Computed values

Calculations on an M-phase (P21/c) HfO2 (111) film with 6 layers of metal ions and vacuum on both sides (clean, 1 Ti-for-Hf substitution per surface cell of 49 Å², dopants in the second cation layer) with r2SCAN+rVV10 (remark: not checked against measurements) yield a site-averaged titanium effective coordination number of 5.6, an average Ti bond length of 1.990 Å, a mean net atomic charge of Ti from Bader analysis of 2.34 e and a mean Δ(bond vector) far from dopants of 0.00 Å.